Simulation summary

| Formula | System | Method | Remark | Result |
|---|---|---|---|---|
| amorphous HfO2 with 6.7 F per nm² | ligand transfer F* + GaCl3 → Cl* + GaFCl2, which hands Cl to a top Hf atom (originally bonded to 5 F and 1 O), 1.19 nm² cell | r2SCAN+rVV10 | one patch of a glass that a learned potential made; the surface is metastable, as it has a lower form | QTAIM charge of the reacting Hf atom in the transition state 2.78 e; QTAIM charge of the reacting F atom in the transition state -0.76 e; QTAIM charge of the reacting Ga atom in the transition state 1.86 e; QTAIM charge of the reacting Cl atom in the transition state -0.68 e |
| HfF4(-111) | ligand transfer F* + AlCl(CH3)2 → Cl* + AlF(CH3)2, which hands Cl to a top Hf atom (originally bonded to 6 F), 1.78 nm² cell | r2SCAN+rVV10 | - | QTAIM charge of the reacting Hf atom in the transition state 2.85 e; QTAIM charge of the reacting F atom in the transition state -0.84 e; QTAIM charge of the reacting Al atom in the transition state 2.43 e; QTAIM charge of the reacting Cl atom in the transition state -0.68 e |